Compound & Space group & Case & Functional & Result \\
\hline
HfNb₃In₂ & P1 & under biaxial strain of -3% in the (001) plane & HSE12+SOC & density of states within about 0.4 eV of the Fermi level 0.477 states/eV per atom \\
Sc₂IrNi₂Pt & C2/c & - & PBEsol & density of states within about 0.4 eV of the Fermi level 0.862 states/eV per atom; shear modulus (Hill average) 79.39 GPa; Young's modulus (Hill average) 209.1 GPa; highest zone-centre vibration of the computed cell 333.1 cm⁻¹; energy relative to the C2/m order 13.13 meV/atom; Poisson's ratio (Hill average) 0.317 \\
Mg₅Ag₆In & Immm & - & r2SCAN+SOC & density of states within about 0.4 eV of the Fermi level 0.252 states/eV per atom \\
PuPd₂Si₂ & I4/mmm & - & LDA (VWN) & density of states within about 0.4 eV of the Fermi level 1.733 states/eV per atom; largest spin moment on one atom 4.806 μB \\